First-principles data

compound, symmetry, system, theory, remark, result
CSi2, I4_1/amd, "Ge substitutional on C, 1 out of 10", DFT-LDA, -, density of states within about 0.4 eV of the Fermi level 0.155 states/eV per atom
Ge3La2Rh4Si, P-4m2, "neutral Ge vacancy defect (5-fold site), relative to the pure elements, supercell of 30 atoms", SOGGA, doubtful: it includes the strain energy of another functional's geometry, formation energy 3.81 eV
N8Ti3Zr5, P2/m, "neutral antisite Zr on the Ti sublattice (site 2 of 3), relative to the pure elements, supercell of 32 atoms", DFT (PBEsol), -, formation energy -0.01 eV
V4N, Pm-3m, -, HISS, -, density of states within about 0.4 eV of the Fermi level 0.693 states/eV per atom
Au4Hf2Sn4Zr, I-42m, "neutral native Au interstitial, relative to the pure elements, supercell of 33 atoms", r2SCAN meta-GGA, -, formation energy 0.58 eV
tilasite (AsCaFMgO4), -, "P substitutional on O (3-fold site), 4.17% P-doped", DFT (PBEsol), -, net spin moment of the cell 1 μB; largest spin moment on one atom 0.377 μB
RhSSn, P-1, "Te substitutional on S, 1 out of 12", HSE06 hybrid DFT, -, calculated widest gap near the Fermi level 0.475 eV; calculated gap between filled and empty levels 0.475 eV
Zr2TaMoC4, P1, "neutral H interstitial, 32-atom cell, from the pure elements", DFT (PBEsol), -, formation energy 0.89 eV
Ba3ClInSe4, I4/mcm, "Sn substitutional on In, 1 out of 4", BEEF-vdW, -, net spin moment of the cell 1.001 μB; largest spin moment on one atom 0.188 μB
MoNbS6V, -, "neutral S vacancy defect (next to 1 Nb and 2 V) in a sheet, 27-atom supercell", HISS, -, net spin moment of the cell 4 μB; largest spin moment on one atom 1.414 μB
Sc2FePt, P4/mmm, "(110) surface, 9.0 Å film", PBEsol+SOC, -, work function 3.60 eV
Cd2Hg5Te7, I-4m2, "Zn substitutional on Hg (site 1 of 3), 1 out of 10", PET-MAD-S 1.6 (machine-learned potential), -, substitution energy -0.73 eV